Calculated properties

Compound & Symmetry & Method & Result \\
\hline
SrSe & R3m & r²SCAN+rVV10 & average Bader volume of Sr 20.0 Å³; average Bader volume of Se 41.3 Å³ \\
Y$_{2}$Os$_{2}$Ge$_{2}$B & C2/m & DFT (r2SCAN) & shortest Os–B distance 1.95 Å; shortest Os–Ge distance 2.44 Å; shortest Y–B distance 2.71 Å \\
Rh$_{2}$TiIn & P4/mmm & DFT (r2SCAN) & N(E$_{F}$) 0.58 per eV per atom \\
Pt5Cu2Ge & Pbam & DFT (r2SCAN) & density of states at the Fermi energy including spin-orbit interaction 0.61 per eV per atom \\